Y3TaO7 (space group Cmcm) | r²SCAN | 44 component of the elastic stiffness tensor in Voigt notation: 106 GPa | 55 component of the elastic stiffness tensor in Voigt notation: 103 GPa | 66 component of the elastic stiffness tensor in Voigt notation: 87.9 GPa
LaYIr₄ (space group F4̄3m, No. 216) | r²SCAN | 11 component of the elastic stiffness tensor in Voigt notation: 276 GPa | 12 component of the elastic stiffness tensor in Voigt notation: 159 GPa | 44 component of the elastic stiffness tensor in Voigt notation: 90.4 GPa
BaSc₂O₄ (space group Cmcm, No. 63) | r²SCAN | 44 component of the elastic stiffness tensor in Voigt notation: 92.8 GPa | 55 component of the elastic stiffness tensor in Voigt notation: 66.8 GPa | 66 component of the elastic stiffness tensor in Voigt notation: 53.0 GPa
Y₄RuPt₃ (space group P4/mmm, No. 123) | r²SCAN | 11 component of the elastic stiffness tensor in Voigt notation: 196 GPa | 12 component of the elastic stiffness tensor in Voigt notation: 75.7 GPa | 13 component of the elastic stiffness tensor in Voigt notation: 91.2 GPa | 33 component of the elastic stiffness tensor in Voigt notation: 182 GPa | 44 component of the elastic stiffness tensor in Voigt notation: 42.1 GPa | 66 component of the elastic stiffness tensor in Voigt notation: 41.4 GPa
YMn3Al9 (space group C2/m) | r²SCAN | 11 component of the elastic stiffness tensor in Voigt notation: 182 GPa | 12 component of the elastic stiffness tensor in Voigt notation: 42.3 GPa | 13 component of the elastic stiffness tensor in Voigt notation: 32.2 GPa | 22 component of the elastic stiffness tensor in Voigt notation: 181 GPa | 23 component of the elastic stiffness tensor in Voigt notation: 66.7 GPa | 33 component of the elastic stiffness tensor in Voigt notation: 191 GPa
Ag2Zn2TeO6 (space group C2/m) | r²SCAN | 44 component of the elastic stiffness tensor in Voigt notation: 5.3 GPa | 55 component of the elastic stiffness tensor in Voigt notation: 6.2 GPa | 66 component of the elastic stiffness tensor in Voigt notation: 49.0 GPa | 15 component of the elastic stiffness tensor in Voigt notation: 1.6 GPa | 25 component of the elastic stiffness tensor in Voigt notation: 6.9 GPa | 35 component of the elastic stiffness tensor in Voigt notation: 24.1 GPa
FeRh₃Zn₂ (space group P4/mmm, No. 123) | r²SCAN | 11 component of the elastic stiffness tensor in Voigt notation: 291 GPa | 12 component of the elastic stiffness tensor in Voigt notation: 166 GPa | 13 component of the elastic stiffness tensor in Voigt notation: 157 GPa | 33 component of the elastic stiffness tensor in Voigt notation: 285 GPa | 44 component of the elastic stiffness tensor in Voigt notation: 115 GPa | 66 component of the elastic stiffness tensor in Voigt notation: 121 GPa
La2PtAl6Si4 (space group R-3m) | r²SCAN | 11 component of the elastic stiffness tensor in Voigt notation: 163 GPa | 12 component of the elastic stiffness tensor in Voigt notation: 50.7 GPa | 13 component of the elastic stiffness tensor in Voigt notation: 51.4 GPa | 33 component of the elastic stiffness tensor in Voigt notation: 156 GPa | 44 component of the elastic stiffness tensor in Voigt notation: 46.7 GPa | 14 component of the elastic stiffness tensor in Voigt notation: 13.0 GPa
Ho₅S₇ (space group C2/m, No. 12) | r²SCAN | 46 component of the elastic stiffness tensor in Voigt notation: -1.0 GPa
MgPd4 (space group I4/m) | r²SCAN | 16 component of the elastic stiffness tensor in Voigt notation: -26.3 GPa
PaCl₅ (space group C2/c, No. 15) | r2SCAN+rVV10 | 44 component of the elastic stiffness tensor in Voigt notation: 6.4 GPa | 55 component of the elastic stiffness tensor in Voigt notation: 10.1 GPa | 66 component of the elastic stiffness tensor in Voigt notation: 4.3 GPa | 15 component of the elastic stiffness tensor in Voigt notation: -1.7 GPa | 25 component of the elastic stiffness tensor in Voigt notation: 0.7 GPa | 35 component of the elastic stiffness tensor in Voigt notation: -11.9 GPa
ScMnSi (space group P4/nmm, No. 129) | r²SCAN | 11 component of the elastic stiffness tensor in Voigt notation: 162 GPa | 12 component of the elastic stiffness tensor in Voigt notation: 52.8 GPa | 13 component of the elastic stiffness tensor in Voigt notation: 56.8 GPa | 33 component of the elastic stiffness tensor in Voigt notation: 199 GPa | 44 component of the elastic stiffness tensor in Voigt notation: 64.6 GPa | 66 component of the elastic stiffness tensor in Voigt notation: 89.1 GPa
Mg₂Ag₄Au₃ (space group C2/m, No. 12) | r²SCAN | 44 component of the elastic stiffness tensor in Voigt notation: 56.4 GPa | 55 component of the elastic stiffness tensor in Voigt notation: 31.0 GPa | 66 component of the elastic stiffness tensor in Voigt notation: 46.5 GPa | 15 component of the elastic stiffness tensor in Voigt notation: 10.3 GPa | 25 component of the elastic stiffness tensor in Voigt notation: 3.0 GPa | 35 component of the elastic stiffness tensor in Voigt notation: -11.3 GPa
C₈H₇CoNO₅ (space group P1̄, No. 2) | r2SCAN+rVV10 | 24 component of the elastic stiffness tensor in Voigt notation: 2.2 GPa | 25 component of the elastic stiffness tensor in Voigt notation: 3.6 GPa | 26 component of the elastic stiffness tensor in Voigt notation: 9.3 GPa | 34 component of the elastic stiffness tensor in Voigt notation: 34.2 GPa | 35 component of the elastic stiffness tensor in Voigt notation: -6.4 GPa | 36 component of the elastic stiffness tensor in Voigt notation: 0.7 GPa
Sc₄AsPS₂ (space group P2/m, No. 10) | r²SCAN | 11 component of the elastic stiffness tensor in Voigt notation: 181 GPa | 12 component of the elastic stiffness tensor in Voigt notation: 48.8 GPa | 13 component of the elastic stiffness tensor in Voigt notation: 61.3 GPa | 22 component of the elastic stiffness tensor in Voigt notation: 186 GPa | 23 component of the elastic stiffness tensor in Voigt notation: 63.2 GPa | 33 component of the elastic stiffness tensor in Voigt notation: 172 GPa
SrCo₂Fe(PO₄)₃ (space group Imma, No. 74) | r2SCAN+U | 11 component of the elastic stiffness tensor in Voigt notation: 224 GPa | 12 component of the elastic stiffness tensor in Voigt notation: 79.0 GPa | 13 component of the elastic stiffness tensor in Voigt notation: 71.8 GPa | 22 component of the elastic stiffness tensor in Voigt notation: 208 GPa | 23 component of the elastic stiffness tensor in Voigt notation: 64.4 GPa | 33 component of the elastic stiffness tensor in Voigt notation: 197 GPa
NbSbF₁₀ (space group P1̄, No. 2) | r2SCAN+rVV10 | 11 component of the elastic stiffness tensor in Voigt notation: 31.4 GPa | 12 component of the elastic stiffness tensor in Voigt notation: 9.2 GPa | 13 component of the elastic stiffness tensor in Voigt notation: 10.0 GPa | 22 component of the elastic stiffness tensor in Voigt notation: 24.4 GPa | 23 component of the elastic stiffness tensor in Voigt notation: 9.1 GPa | 33 component of the elastic stiffness tensor in Voigt notation: 25.5 GPa
Ir₄PdB₄ (space group P1̄, No. 2) | r²SCAN | 24 component of the elastic stiffness tensor in Voigt notation: 0.0 GPa | 25 component of the elastic stiffness tensor in Voigt notation: 25.1 GPa | 26 component of the elastic stiffness tensor in Voigt notation: 1.9 GPa | 34 component of the elastic stiffness tensor in Voigt notation: 28.1 GPa | 35 component of the elastic stiffness tensor in Voigt notation: 29.1 GPa | 36 component of the elastic stiffness tensor in Voigt notation: -1.4 GPa
Pt3Ge2 (space group Pnma) | r²SCAN | 44 component of the elastic stiffness tensor in Voigt notation: 58.1 GPa | 55 component of the elastic stiffness tensor in Voigt notation: 44.4 GPa | 66 component of the elastic stiffness tensor in Voigt notation: 75.0 GPa
Pd3Si (space group C2/m) | r²SCAN | 46 component of the elastic stiffness tensor in Voigt notation: 7.5 GPa
MgMnB₂O₅ (space group P1̄, No. 2) | r2SCAN+U | 24 component of the elastic stiffness tensor in Voigt notation: 5.5 GPa | 25 component of the elastic stiffness tensor in Voigt notation: 10.0 GPa | 26 component of the elastic stiffness tensor in Voigt notation: -43.8 GPa | 34 component of the elastic stiffness tensor in Voigt notation: 21.6 GPa | 35 component of the elastic stiffness tensor in Voigt notation: 23.7 GPa | 36 component of the elastic stiffness tensor in Voigt notation: 3.5 GPa
β-BiI | r2SCAN+rVV10 | 44 component of the elastic stiffness tensor in Voigt notation: 2.5 GPa | 55 component of the elastic stiffness tensor in Voigt notation: 8.8 GPa | 66 component of the elastic stiffness tensor in Voigt notation: 12.9 GPa | 15 component of the elastic stiffness tensor in Voigt notation: 1.7 GPa | 25 component of the elastic stiffness tensor in Voigt notation: 2.3 GPa | 35 component of the elastic stiffness tensor in Voigt notation: -5.9 GPa
ScHfNiSi₂ (space group C2/m, No. 12) | r²SCAN | 11 component of the elastic stiffness tensor in Voigt notation: 277 GPa | 12 component of the elastic stiffness tensor in Voigt notation: 97.3 GPa | 13 component of the elastic stiffness tensor in Voigt notation: 85.2 GPa | 22 component of the elastic stiffness tensor in Voigt notation: 260 GPa | 23 component of the elastic stiffness tensor in Voigt notation: 95.9 GPa | 33 component of the elastic stiffness tensor in Voigt notation: 263 GPa
Ta2Nb4W (space group P-1) | r²SCAN | 11 component of the elastic stiffness tensor in Voigt notation: 247 GPa | 12 component of the elastic stiffness tensor in Voigt notation: 174 GPa | 13 component of the elastic stiffness tensor in Voigt notation: 171 GPa | 22 component of the elastic stiffness tensor in Voigt notation: 255 GPa | 23 component of the elastic stiffness tensor in Voigt notation: 169 GPa | 33 component of the elastic stiffness tensor in Voigt notation: 259 GPa
Zr₂O (space group P3̄1m, No. 162) | r²SCAN | 11 component of the elastic stiffness tensor in Voigt notation: 290 GPa | 12 component of the elastic stiffness tensor in Voigt notation: 117 GPa | 13 component of the elastic stiffness tensor in Voigt notation: 102 GPa | 33 component of the elastic stiffness tensor in Voigt notation: 307 GPa | 44 component of the elastic stiffness tensor in Voigt notation: 106 GPa | 15 component of the elastic stiffness tensor in Voigt notation: -21.3 GPa
La₂Pt₇Ga₁₂ (space group P6̄, No. 174) | r²SCAN | 11 component of the elastic stiffness tensor in Voigt notation: 177 GPa | 12 component of the elastic stiffness tensor in Voigt notation: 91.0 GPa | 13 component of the elastic stiffness tensor in Voigt notation: 96.1 GPa | 33 component of the elastic stiffness tensor in Voigt notation: 210 GPa | 44 component of the elastic stiffness tensor in Voigt notation: 35.9 GPa
Zr₄GaC₂ (space group Cmcm, No. 63) | r²SCAN | 11 component of the elastic stiffness tensor in Voigt notation: 302 GPa | 12 component of the elastic stiffness tensor in Voigt notation: 108 GPa | 13 component of the elastic stiffness tensor in Voigt notation: 85.6 GPa | 22 component of the elastic stiffness tensor in Voigt notation: 267 GPa | 23 component of the elastic stiffness tensor in Voigt notation: 105 GPa | 33 component of the elastic stiffness tensor in Voigt notation: 266 GPa
Y₅ZnGa₂ (space group I4/mcm, No. 140) | r²SCAN | 11 component of the elastic stiffness tensor in Voigt notation: 98.2 GPa | 12 component of the elastic stiffness tensor in Voigt notation: 43.8 GPa | 13 component of the elastic stiffness tensor in Voigt notation: 39.6 GPa | 33 component of the elastic stiffness tensor in Voigt notation: 86.0 GPa | 44 component of the elastic stiffness tensor in Voigt notation: 35.8 GPa | 66 component of the elastic stiffness tensor in Voigt notation: 48.7 GPa
MgRh2Ge (space group Fm-3m) | r²SCAN | 11 component of the elastic stiffness tensor in Voigt notation: 281 GPa | 12 component of the elastic stiffness tensor in Voigt notation: 133 GPa | 44 component of the elastic stiffness tensor in Voigt notation: 83.3 GPa
Mg₇NiSi₄O₁₆ (space group P1̄, No. 2) | r2SCAN+U | 44 component of the elastic stiffness tensor in Voigt notation: 69.1 GPa | 55 component of the elastic stiffness tensor in Voigt notation: 83.9 GPa | 66 component of the elastic stiffness tensor in Voigt notation: 83.0 GPa | 14 component of the elastic stiffness tensor in Voigt notation: -1.7 GPa | 15 component of the elastic stiffness tensor in Voigt notation: -1.8 GPa | 16 component of the elastic stiffness tensor in Voigt notation: 1.7 GPa
Hf₂MnAl₃ (space group R3̄m, No. 166) | r²SCAN | 11 component of the elastic stiffness tensor in Voigt notation: 251 GPa | 12 component of the elastic stiffness tensor in Voigt notation: 50.2 GPa | 13 component of the elastic stiffness tensor in Voigt notation: 59.3 GPa | 33 component of the elastic stiffness tensor in Voigt notation: 249 GPa | 44 component of the elastic stiffness tensor in Voigt notation: 100 GPa | 14 component of the elastic stiffness tensor in Voigt notation: 0.0 GPa
YNiZnSi₂ (space group I4̄m2, No. 119) | r²SCAN | 11 component of the elastic stiffness tensor in Voigt notation: 219 GPa | 12 component of the elastic stiffness tensor in Voigt notation: 63.6 GPa | 13 component of the elastic stiffness tensor in Voigt notation: 83.2 GPa | 33 component of the elastic stiffness tensor in Voigt notation: 231 GPa | 44 component of the elastic stiffness tensor in Voigt notation: 94.3 GPa | 66 component of the elastic stiffness tensor in Voigt notation: 66.9 GPa